First-principles data

r²SCAN+rVV10 gives rhombohedral potassium phosphide (K2P) in R-3m an occupation n_3p per K atom of 6.0, a mean energy of the filled potassium 3p states measured from the valence band edge of -15.30 eV, an occupation n_3p per P atom of 4.4 and a mean energy of the filled phosphorus 3p states measured from the valence band edge of -1.72 eV.